First-principles data

DFT-r2SCAN predicts that GdTc4Ge2 (Cmmm) has a mean Bader basin volume (Gd) of 17.9 Å³, a mean Bader basin volume (Tc) of 15.9 Å³ and a mean Bader basin volume (Ge) of 19.4 Å³.